NaBiHf2O6 (R3, #146), +3% strain along the [11-20] axis, no transverse cell relaxation by r2SCAN (remark: doubtful: two programs disagree under PBEsol) -> energy relative to the unstrained cell 8.455 meV/atom
CaTe (P63/mmc), +1.5% uniaxial strain along [1-100] by r2SCAN -> energy relative to the unstrained cell 1.240 meV/atom, uniaxial stress, positive in tension 0.831 GPa
chalcopyrite AgGaS2, uniaxially strained by +1.5% along [001] by r2SCAN+D3(BJ) -> energy relative to the unstrained cell 0.467 meV/atom, uniaxial stress, positive in tension 0.483 GPa
cubic ZnSe, +2% (110) biaxial strain, out-of-plane dimension fixed by TM -> energy relative to the unstrained cell 7.241 meV/atom, mean in-plane stress, positive in tension 2.736 GPa
Ba2TiMnSe6 (P-3m1, #164), (0001) in-plane biaxial strain of +2.25% by SevenNet-l3i5 (machine-learned potential) (remark: not the ground state) -> energy relative to the unstrained cell 5.206 meV/atom, mean in-plane stress, positive in tension 1.360 GPa
SrCu2O2 (I4_1/amd, #141), uniaxially strained by -2% along [001] by PBEsol -> energy relative to the unstrained cell 2.633 meV/atom, uniaxial stress, positive in tension -2.951 GPa
post-perovskite CaSnO3, uniaxially strained by +2% along [100] by r2SCAN -> energy relative to the unstrained cell 5.062 meV/atom, uniaxial stress, positive in tension 6.583 GPa
SiGe (Imm2, #44), (001) in-plane biaxial strain of -1.6% by Tersoff (force field) -> energy relative to the unstrained cell 6.452 meV/atom, mean in-plane stress, positive in tension -2.888 GPa